Computed values

| Compound | Symmetry | Case | Functional | Remark | Result |
|---|---|---|---|---|---|
| MoSeTe | - | sheet, +3.6% biaxial strain in its plane | LDA | - | m_h* (harmonic average over directions) 2.876 mₑ |
| Sc2Ge2S5 | #164 | - | r²SCAN | - | m_h* (harmonic average over directions) 0.378 mₑ |
| Ga4TeSeS2 | #156 | - | PBE+D3(BJ) | - | m_h* (harmonic average over directions) 0.246 mₑ; modulus of rigidity (Hill average) 19.86 GPa; VRH-averaged elastic modulus E 49.44 GPa; single-crystal elastic constant C11 92.83 GPa; single-crystal elastic constant C12 24.47 GPa |
| ordered Mo0.75W0.25S2 | #25 | +0.8% equibiaxial strain in (010) | PBE+D3(BJ) | - | m_h* (harmonic average over directions) 0.669 mₑ; strain energy 1.784 meV atom⁻¹; average in-plane normal stress (+ tensile, − compressive) 2.239 GPa |
| bütschliite CaK2C2O6 | - | +3% equibiaxial strain in (0001) | LDA | - | m_h* (harmonic average over directions) 2.196 mₑ; strain energy 8.996 meV atom⁻¹; average in-plane normal stress (+ tensile, − compressive) 3.947 GPa |
| α-cuprous tetrachloroaluminate | - | under +4.5% shear between [001] and [110] | PBEsol+D3(BJ) | - | m_h* (harmonic average over directions) 2.518 mₑ |
| Ca5As3H | #193 | -2% equibiaxial strain in (0001) | GLLB-SC | - | m_h* (harmonic average over directions) 0.246 mₑ |
| GaB7N8 | #44 | at a pressure of 1 GPa | GFN1-xTB (tight binding) | - | m_h* (harmonic average over directions) 1.807 mₑ |
| ordered SnS0.6Se1.4 | #8 | - | PBE+D3(BJ) | doubtful | m_h* (harmonic average over directions) 0.790 mₑ |
| lead zirconate titanate 50/50 (Pb2ZrTiO6) | #99 | [100] axis strained uniaxially by +1.5% | r²SCAN | doubtful | m_h* (harmonic average over directions) 0.533 mₑ |
| Cd3BeS3Se | #160 | - | PBEsol | - | m_h* (harmonic average over directions) 0.322 mₑ |
| Ti2SnBaO6 | #38 | - | r²SCAN | doubtful | m_h* (harmonic average over directions) 2.248 mₑ |